First-principles data

Ni_3 on clean α-Al2O3(0001), unreacted with the surface
functional: r²SCAN+rVV10
remark: this method missed its lab check; the heaped form may be barely stable, or a saddle; the flat form isn't level
energy of the heaped or upright form less the flat-lying form: 0.80 eV

Rh_5 cluster on TiN(111) with NH at 100% of the next-layer N sites, unreacted with the surface
functional: RPBE
remark: the same calculation in r2SCAN+rVV10 missed its lab check; a lower flat form between the capping groups may have been missed; rests on an intact structure that is metastable against reacting with the surface; an idealized termination
energy of the heaped or upright form less the flat-lying form: -1.52 eV

a 5-atom Al cluster on α-cristobalite SiO2(101) with 4.9 F per nm², unreacted with the surface
functional: r²SCAN+rVV10
remark: this method missed its lab check; rests on an intact structure that is metastable against reacting with the surface; the flat form isn't level
energy of the heaped or upright form less the flat-lying form: 0.07 eV

a 3-atom Ru cluster on a free monolayer of MoS2, with one top S in 16 missing, unreacted with the surface
functional: rev-vdW-DF2
remark: the same calculation in r2SCAN+rVV10 missed its lab check
energy of the heaped or upright form less the flat-lying form: 1.10 eV